Calculated properties

## Al₇BN₈ (space group Cm, #8), cobalt at the boron position, alloy with ordered site occupancies
HSE06 results
nearest-neighbor Co-N distance (charge state +1): 1.89 Å
Co off-site displacement, q = +1: 0.07 Å
nearest-neighbor Co-N distance (charge state 0): 1.94 Å
Co off-site displacement, q = 0: 0.09 Å
nearest-neighbor Co-N distance (charge state -1): 2.03 Å
Co off-site displacement, q = -1: 0.08 Å